Calculated properties

Q: What does PBEsol+DMFT give for Nb2BiS6 (C2/m, monoclinic) (-1.5% equibiaxial strain in (001))?
A: The largest screened d-shell local moment in the paramagnetic phase is 0.085 μ_B, the max. d-shell μ_inst is 1.658 μ_B and the mass enhancement m*/m is 1.063.

Task: estimate the DFT-HSE06 result for Zn6S5Se (P31m).
Answer: theoretical smallest valence-to-conduction band gap at the same k-point 3.246 eV

Task: estimate the MEAM (force field) result for Cr6FeNi5 (Immm, orthorhombic).
Answer: Voigt–Reuss–Hill shear modulus 90.48 GPa, polycrystalline Young's modulus (Hill) 235.5 GPa, ν_VRH 0.301, longitudinal acoustic velocity (polycrystalline average) 6.312 km/s, polycrystalline transverse sound velocity 3.366 km/s and elastic Debye temperature θD 496.6 K

Task: estimate the GFN1-xTB (tight binding) result for Ga3AlBAs5 (R3m).
Answer: lowest zone-center optical phonon frequency (negative if imaginary) 32.26 cm^-1

Q: What does DFT-PBEsol give for CdNb2O6 (C2/m, monoclinic) (ε_biax = -3.6% in the (001) plane, all other strains zero)?
A: The E_onset (α = 10 μm⁻¹) is 4.109 eV, the reflectivity R(λ = 589 nm) is 16.05 %, the optical constant n at 589 nm is 2.337, the imaginary refractive index (589 nm) is 0.000, the optical constant n at 193 nm is 2.016 and the imaginary refractive index (193 nm) is 1.342.

Q: What does AM05 give for SrPdTl (P-62m, hexagonal) (remark: doubtful)?
A: The DOS near EF (about ±0.2 eV) is 0.428 states/eV per atom.

Task: estimate the rigid-ion Morse (force field) result for CaSn2O5 (C2/c, monoclinic).
Answer: cell volume per atom 14 Å³/atom

Task: estimate the PBEsol+DMFT result for CsMoBr6 (R-3m, rhombohedral).
Answer: largest screened d-shell local moment in the paramagnetic phase 1.010 μ_B, max. d-shell μ_inst 1.909 μ_B and mass enhancement m*/m 1.684

Task: estimate the DFT-HSE06 result for Al5SiS4 (I4/m, tetragonal) (at 4 GPa).
Answer: theoretical VBM–CBM gap 0.0 eV

Q: What does DFT-r2SCAN give for InBiSb2S3Te3 (Pm, monoclinic)?
A: The reflectivity R(λ = 589 nm) is 53.84 %, the optical constant n at 589 nm is 5.049, the imaginary refractive index (589 nm) is 2.676, the optical constant n at 193 nm is 1.180 and the imaginary refractive index (193 nm) is 1.499.

Task: estimate the HSE06+D3(BJ) result for C8H28F6N2O4V2 (P-1) (at 2 GPa).
Answer: maximum site-projected spin moment 1.047 μ_B

Q: What does N12 give for C12H12Br4CuN2 (P-1, triclinic) (at 8 GPa)?
A: The theoretical VBM–CBM gap is 0.0 eV.

Q: What does DFT-r2SCAN give for La5TlSe4 (I4/m)?
A: The formation energy is -1.9 eV per atom.

Q: What does DFT-r2SCAN give for MnRuSi2 (P21)?
A: The magnetic moment is 0.6 μB per atom.

Q: What does SCAN0 give for Be2HgSSe2 (Cmc21, orthorhombic)?
A: The theoretical smallest valence-to-conduction band gap at the same k-point is 3.779 eV.

Q: What does DFT-HSE06 give for WNb10 (C2/m, monoclinic) (fixed WMo10 cell)?
A: The DOS near EF (about ±0.4 eV) is 0.942 states/eV per atom.

Task: estimate the DFT (LDA) result for Ir2Ni2Ge3Si (Pm, monoclinic) (-1.5% equibiaxial strain in (010)).
Answer: DOS near EF (about ±0.2 eV) 0.270 states/eV per atom, ΔE vs. the undeformed cell 4.300 meV/atom and avg. in-plane stress (+ = tension) -3.494 GPa

Task: estimate the MACE-MPA-0 (machine-learned potential) result for Ni5AgIn9 (P31m, trigonal) (-1% equibiaxial strain in (0001)).
Answer: ΔE vs. the undeformed cell 1.892 meV/atom and avg. in-plane stress (+ = tension) -1.608 GPa

Q: What does DFT-HSE06 give for Al2V3Mo2 (R-3m, rhombohedral)?
A: The formation energy is -0.2 eV per atom.

Q: What does r²SCAN+rVV10 give for HfZrSnTe6 (P3m1, trigonal) (-0.8% equibiaxial strain in (11-20))?
A: The relative change in the (11-20) interplanar spacing is 0.373 %.

Task: estimate the DFT-PBEsol result for FeCo2Ge (P4/mmm) (-1.6% biaxial strain in the (001) plane).
Answer: M_orb for the most magnetic atomic species 0.066 μ_B, ΔE vs. the undeformed cell 2.168 meV/atom and avg. in-plane stress (+ = tension) -1.363 GPa

Q: What does DFT (LDA) give for HfO2 (Pbca, orthorhombic)?
A: The effective mass of electrons is 0.87 m_0.

Q: What does DFT-PBEsol give for MgGeSbAs (Ama2, orthorhombic) (ordered C2 structure with 58% unlike-atom pairs)?
A: The DOS near EF (about ±0.4 eV) is 0.284 states/eV per atom and the relative energy vs. I212121 ordering is 53.24 meV/atom.

Q: What does LAK give for MoIrSi (Pnma, orthorhombic) (remark: doubtful: it includes the strain energy of another functional's geometry)?
A: The formation energy is -0.6 eV per atom.